Sc6O (0001) surface [#162] by DFT (PBEsol) → work function 3.79 eV
PbTe2 (001) surface [#140] by r2SCAN+rVV10 → work function 3.47 eV
HfZr4O (21-1) surface [#15] by DFT (r2SCAN) → work function 3.31 eV
CsK2 (110) surface [#227] by RPBE → work function 2.05 eV
Ti2Ta3Mo4 (114) surface [#139] by DFT (LDA) → work function 4.41 eV
W3Re (221) surface [#225] by DFT (PBEsol) → work function 4.41 eV
Ti2Be2Ga (310) surface [#127] by DFT (r2SCAN) → work function 4.40 eV
AgSn2Te3 (103) surface [#71] by r2SCAN+rVV10 → work function 4.72 eV
Nb5Ga4 (10-10) surface [#193] by DFT (r2SCAN) → work function 4.71 eV
Li2BaAu3 (110) surface [#63] by DFT (PBEsol) → work function 3.13 eV
YPdSn (100) surface [#62] by DFT (r2SCAN) → work function 2.71 eV
HgCd3Pb2 (0001) surface [#166] by DFT (r2SCAN) → work function 4.02 eV